First-principles data

[r²SCAN with HSE06 band edges] Cu2SSiTe3Zn (space group Cm), N on the S site (N_S): transition level above valence band (0/-1) = 0.03 eV, transition level below conduction band (0/-1) = 1.07 eV
[DFT-HSE06] thortveitite (scandium pyrosilicate) (space group C2/m), Mg on the Sc site (Mg_Sc) (remark: further charges may be stable): transition level above valence band (0/-1) = 0.88 eV, transition level below conduction band (0/-1) = 5.51 eV
[r²SCAN+U+rVV10] manganese(IV) carbonate (space group R-3): site moments (Mn) = 2.72 μB
[DFT-r2SCAN] beta-gallia (space group C2/m), vacancy-Ca pair (V_Ga–Ca_Ga) (remark: Ca_Ga–v_Ga(0) can rearrange into a lower defect; Ca_Ga–v_Ga can rearrange into a lower defect; v_Ga(+1) can rearrange into a lower defect; the host may rearrange around v_Ga(+1); v_Ga can rearrange into a lower defect): binding energy (positive if they attract) (Ca_Ga(-1) + v_Ga(+1) → Ca_Ga–v_Ga(0)) = 1.93 eV
[r²SCAN+rVV10 with HSE06 band edges] layered monoclinic germanium(IV) sulfide, Ge self-interstitial (Ge_i), under the most favorable growth conditions for the defect (remark: further charges may be stable): formation energy with Fermi level in mid gap = 1.31 eV
[DFT-HSE06] hexagonal BaAl2O4 (space group P63), F on O's site, site 6c at -0.0 0.82 0.73: transition level above valence band (+1/-1) = 4.94 eV, transition level below conduction band (+1/-1) = 0.86 eV
[r²SCAN with HSE06 band edges] SSe7Zn8 (space group F-43m), Fe on the Zn site (Fe_Zn), Wyckoff 16e, x = 0.62, y = 0.62, z = 0.62: unpaired electrons (charge +1) = 5, unpaired electrons (charge 0) = 4, unpaired electrons (charge -1) = 3
[DFT-r2SCAN] (110)-oriented AgMg2Sc surface (space group F-43m), top layer AgMg2Sc, then AgMg2Sc: work function = 3.85 eV
[DFT-r2SCAN] FeLa3O7 (space group Cmcm): site moments (Fe) = 2.38 μB
[r²SCAN+rVV10] Cl2Pu2Te (space group R-3m): energy of formation = -1.88 eV per atom
[r²SCAN on a learned potential's paths] kotulskite (palladium monotelluride) (space group P63/mmc), V_Pd migration, path: the easiest: migration barrier = 0.67 eV
[DFT-r2SCAN] beta-trisilicon tetranitride (space group P63/m), P-Hf pair (P_Si–Hf_Si) (remark: some electrons of Hf_Si–P_Si(-5) may be the host's own; Hf_Si–P_Si(-5) may not be converged): metastable transition level above valence band (-4/-5) = 4.63 eV
[DFT-HSE06] (001)-oriented lanthanum lutetium oxide surface (space group Pnma), top layer 2 O, then O, from the bulk band edges: ionization potential = 5.92 eV
[DFT-r2SCAN] Ca2CuFeO3S (space group P4/nmm), neutral Fe vacancy (V_Fe), iron chemical potential at its upper limit: unrelaxed formation energy = 6.42 eV
[DFT-r2SCAN] (101)-oriented tetragonal silver tantalate surface, top layer O, then AgTaO: tensile surface stress averaged over directions = -0.5 N/m
[DFT-HSE06] (110)-oriented Mg2O8Ti3 surface (space group C2/m), top layer O, then O and MgTi, from the bulk band edges: ionization potential = 7.93 eV